DFT (PBE) predicts that the (110) surface of C49 ZrSi2 (3.6 Å thin film) has an electron work function of 3.06 eV. Experiment gives ZrSi2 (Cmcm) a work function of 3.9 eV.
DFT (PBE) predicts that the (001) surface of W2MoSi6 (C222) (13.3 Å film) has an electron work function of 4.27 eV.
WC predicts that the (001) surface of rutile-type NiF2 (4.6 Å thin film) (remark: doubtful) has an electron work function of 5.12 eV.
r2SCAN+D3(BJ) gives an isolated sheet of HfPtSe3Te (No. 6) (number of layers: 1) (remark: doubtful) an electron work function of 4.89 eV.